* InSe$_3$ in P1: rev-vdW-DF2 ΔE$_f$ -0.25 eV atom⁻¹
* Li$_{12}$Mg$_6$Al in R$\bar{3}$: r2SCAN+rVV10 ΔE$_f$ -0.02 eV atom⁻¹
* RbAg$_2$Te$_2$ in P2$_1$/m: r2SCAN+rVV10 ΔE$_f$ -0.48 eV atom⁻¹
* HfMoO$_4$ in Cmmm: r2SCAN meta-GGA ΔE$_f$ -2.83 eV atom⁻¹